Compound & System & Method & Remark & ΔEa,app (covered − clean), with gas-phase reference states [eV] \\
\hline
CH3CH2I(ads) → CH2CH2I(ads) + H(ads) on MeCp-covered Ru(0001) (1.9 MeCp/nm²) & 1.59 nm² cell & rev-vdW-DF2 & this method missed its lab check on clean surfaces' barriers; the saddle is mainly another motion than the bond's breaking; the clean surface's cell may differ in width; the clean surface's value is doubtful; further bonds break past the saddle; the top lies below the separated reactants or products & 0.18 \\
H2O2* dissociation to OOH* and H* on the PhEt-covered Mo(110) surface (1.7 PhEt/nm²) & 1.75 nm² cell, PhEt: ethylbenzene & RPBE//rev-vdW-DF2 & the search may have missed a lower arrangement of the layer; only an estimate, as no saddle converged; a reactant or product has no intact minimum; the clean surface's cell may differ in width; the clean surface's value is doubtful & 0.46 \\